formula & case & method & remark & result \\
\hline
low-density amorphous InGaZnO$_4$ (5.53 g/cm³) & O atom (bonded to 3 In and 1 Ga; 2.69 Å from the defect) at interstitial H (charge -1; as H on metal; nearest metals Zn at 1.6 Å, Ga at 2.0 Å, Zn at 3.0 Å, Zn at 3.1 Å and In at 3.2 Å) & HSE06 on r²SCAN geometries & such values missed their lab check; a learned potential made the glass; usually not the lowest form at this charge & quadrupole coupling C_Q of ¹⁷O -3.08 MHz \\
clean (0001) facet of α-Al$_2$O$_3$ & reaction AlCl3(py)* + 3 H* (on O) → Al vacancy holding 3 H + AlCl3(py)(g) (py = pyridine) at a top Al atom (originally bonded to 3 O), 1.37 nm^2 surface supercell & r²SCAN+rVV10 & not checked against measurements; a state may be metastable & desorption energy of the etch product 2.40 eV \\
amorphous HfO$_2$ with 6.7 OH per 100 Å² of surface & reaction O-H* + Hf(NMe2)4 → O-Hf(NMe2)3* + HNMe2 (Hf(NMe2)4 = tetrakis(dimethylamido)hafnium) at a full inhibitor layer of ethanol (bound by EtOH + OH* → C2H5O* + H2O; 5.9 per nm²), less one molecule per cell,, cell footprint 1.19 nm², gas pressure set to 10 Pa & transition-state theory on rev-vdW-DF2//r²SCAN+rVV10 & not checked against measurements; an unconfirmed saddle; one patch of a glass that a learned potential made; with estimated vibrations & Arrhenius activation energy of the reaction from the adsorbed state (250 °C) 1.15 eV; log10 of the rate constant of the reaction from the adsorbed state in s⁻¹ (250 °C) -1.2; log10 of the reverse rate constant in s⁻¹ (250 °C) 13.0; log10 of the reaction probability per collision (250 °C) -14.6 \\
gas-phase dissociative ionization e⁻ + PH2(OiPr) → PH(OiPr)⁺ + H + 2 e⁻ & - & PBE0-D3(BJ)//ωB97X-D3(BJ) & not checked against measurements & thermochemical threshold energy at 0 K 10.80 eV \\